DFT results

BiNa6SbO8 [P2] by GGA-PBE (remark: doubtful) → hole eff. mass (directional harmonic avg.) 4.416 m₀